Formula & Space group & Case & Method & Result \\
\hline
Ba1 O6 Si1 Te1 & P-31c & for T = 600 K & DFT (r2SCAN) & median phonon group velocity (heat-carrying modes, minimum-κ direction) 2.3 km s⁻¹; median phonon scattering time for heat-carrying modes in the direction of poorest heat conduction 7.4 ps \\
I1 Pa1 S2 & Pmmn & for T = 300 K & r2SCAN+rVV10 & median phonon group velocity (heat-carrying modes, minimum-κ direction) 0.87 km s⁻¹; median phonon scattering time for heat-carrying modes in the direction of poorest heat conduction 25 ps \\
Cs2 Mo3 O12 Se1 & P63 & for T = 300 K & DFT (r2SCAN) & median group velocity vg of the heat carriers in the direction of maximum thermal conductivity 1.3 km s⁻¹; median relaxation time τ of the heat carriers in the direction of maximum thermal conductivity 2.6 ps \\
Mn2 S1 Se3 & Pm & for T = 600 K & r2SCAN+rVV10 & median group velocity vg of the heat carriers in the direction of maximum thermal conductivity 2.1 km s⁻¹; median relaxation time τ of the heat carriers in the direction of maximum thermal conductivity 8.6 ps \\
Co1 Fe1 S2 & Aem2 & for T = 300 K & r2SCAN+rVV10 & median phonon group velocity (heat-carrying modes, minimum-κ direction) 1.3 km s⁻¹; median phonon scattering time for heat-carrying modes in the direction of poorest heat conduction 44 ps \\
diaspore (AlO(OH)) & Pnma & at 300 K & DFT (r2SCAN) & median group velocity vg of the heat carriers in the direction of maximum thermal conductivity 4.0 km s⁻¹; median relaxation time τ of the heat carriers in the direction of maximum thermal conductivity 4.1 ps \\
Al3 N4 Y1 & Cm & for T = 300 K & DFT (r2SCAN) & median group velocity vg of the heat carriers in the direction of maximum thermal conductivity 3.3 km s⁻¹; median relaxation time τ of the heat carriers in the direction of maximum thermal conductivity 13 ps \\
Ag1 Cr1 F6 Zn1 & P-31c & for T = 300 K & r2SCAN+U & median phonon group velocity (heat-carrying modes, minimum-κ direction) 1.2 km s⁻¹; median phonon scattering time for heat-carrying modes in the direction of poorest heat conduction 4.2 ps \\
Bi1 Ca2 Mn1 O6 & Cmc21 & for T = 600 K & r2SCAN+U & median phonon group velocity (heat-carrying modes, minimum-κ direction) 1.7 km s⁻¹; median phonon scattering time for heat-carrying modes in the direction of poorest heat conduction 2.3 ps \\
Ni(O2)F & C2221 & at 300 K & r2SCAN+U & median phonon group velocity (heat-carrying modes, minimum-κ direction) 2.2 km s⁻¹; median phonon scattering time for heat-carrying modes in the direction of poorest heat conduction 1.6 ps \\
Br3 Pr1 & P63/m & for T = 300 K & r2SCAN+rVV10 & median phonon group velocity (heat-carrying modes, minimum-κ direction) 1.3 km s⁻¹; median phonon scattering time for heat-carrying modes in the direction of poorest heat conduction 6.7 ps \\
KCeSe4 & P4/nbm & at 300 K & r2SCAN+rVV10 & median phonon group velocity (heat-carrying modes, minimum-κ direction) 1.1 km s⁻¹; median phonon scattering time for heat-carrying modes in the direction of poorest heat conduction 11 ps \\
Bi2Se2S & R-3m & at 300 K & r2SCAN+rVV10 & median phonon group velocity (heat-carrying modes, minimum-κ direction) 1.3 km s⁻¹; median phonon scattering time for heat-carrying modes in the direction of poorest heat conduction 87 ps \\
Nb2 Pt1 S4 Se2 & C2/m & for T = 300 K & r2SCAN+rVV10 & median phonon group velocity (heat-carrying modes, minimum-κ direction) 1.1 km s⁻¹; median phonon scattering time for heat-carrying modes in the direction of poorest heat conduction 76 ps \\
As4 Ga4 Hg1 S1 & R3m & for T = 600 K & DFT (r2SCAN) & median group velocity vg of the heat carriers in the direction of maximum thermal conductivity 1.7 km s⁻¹; median relaxation time τ of the heat carriers in the direction of maximum thermal conductivity 5.4 ps \\
F1 Se1 Zn1 & C2 & for T = 300 K & DFT (r2SCAN) & median phonon group velocity (heat-carrying modes, minimum-κ direction) 1.2 km s⁻¹; median phonon scattering time for heat-carrying modes in the direction of poorest heat conduction 10 ps \\